Simulation summary

r2SCAN predicts that Si_Se in cubic ordered Mg0.25Zn0.75Se in P-43m (an ordered alloy) (remark: the spin is unsure) has a local magnetic moment on the Si atom in charge state -1, within its PAW sphere of 0.21 μ_B.